DFT results

the reaction AlH3Cl* → AlH3* + Cl* on Al/Cu-terminated θ-CuAl2(101) by optB88-vdW//rev-vdW-DF2 (remark: the same calculation in rev-vdW-DF2 missed its lab check) -> activation energy (E$_{a}$) relative to the adsorbed reactant state 0.14 eV
N on O's site near the interface of amorphous HfO2 on amorphous InGaZn4O7, 6.5 Å into the amorphous InGaZn4O7 from interface 2, at a site bonded to 1 Ga + 1 In + 2 Zn by r²SCAN (remark: one site in one model; shallow levels aren't counted; includes a wider rearrangement of the stack; a more oxidized form may be more stable) -> stable charge state at the a-InGaZn$_{4}$O$_{7}$ VBM 5 e, equilibrium defect charge in the n-type limit, E$_{F}$ = E$_{C}$ of amorphous InGaZn$_{4}$O$_{7}$ -1 e